Computed values

rhombohedral Zn-Al compound ZnAl (No. 166), Al_Zn[0] defect, 50-atom cell, Zn-rich growth conditions / LDA / formation energy: 0.00 eV
GaAlSb2 (P3m1), neutral Sb-on-Ga antisite (site 2 of 3), 36-atom cell, from the pure elements / GGA-PBEsol / formation energy: 1.54 eV
vacancy-ordered double perovskite Rb₂WCl₆, Wᵢ[0] defect, supercell size: 36 atoms, reference: pure elements / vdW-DF-cx (remark: doubtful: it includes the strain energy of another functional's geometry) / formation energy: 3.96 eV
Y2ScAlN4 (P2/m), neutral Y vacancy (site 1 of 2), 32-atom cell, from the pure elements / TPSS (remark: doubtful: it includes the strain energy of another functional's geometry) / formation energy: 7.88 eV
rhombohedral tin platinum selenide (SnPt₂Se₆) (No. 148), Pt_Se[0] defect, supercell size: 36 atoms, reference: pure elements / r²SCAN (remark: doubtful: it includes the strain energy of another functional's geometry) / formation energy: 0.85 eV
WC-type niobium nitride, Oᵢ[0] defect, (0001) biaxial strain ε = -0.5%, 36-atom cell, Nb-rich limit / r²SCAN / formation energy: 0.36 eV
LaAu2 (Imma), neutral H interstitial, 24-atom cell, La-rich / revPBE (remark: doubtful: it includes the strain energy of another functional's geometry) / formation energy: 0.22 eV
monoclinic ordered Sc₀.₈₇₅In₀.₁₂₅N (No. 12), V_Sc[0] defect (site 4 of 4), supercell size: 32 atoms, reference: pure elements / GGA-PBE / formation energy: 9.23 eV
rhombohedral copper indium tin oxide (CuInSn₂O₆) (No. 146), V_Cu[0] defect, supercell size: 40 atoms, reference: pure elements / MACE-MPA-0 (machine-learned potential) / formation energy: -0.36 eV
zinc gallate spinel, Oᵢ[0] defect, supercell size: 28 atoms, reference: pure elements / GGA-PBE / formation energy: 2.45 eV
triclinic ordered Hf₀.₇₅Zr₀.₂₅O₂ (No. 1), V_Hf[0] defect (site 1 of 3), supercell size: 36 atoms, reference: pure elements / GGA-PBEsol / formation energy: 17.60 eV
trigonal niobium rhenium silicide (NbReSi) (No. 157), V_Si[0] defect (6-fold site), supercell size: 27 atoms, reference: pure elements / LAK (remark: doubtful: it includes the strain energy of another functional's geometry) / formation energy: 1.31 eV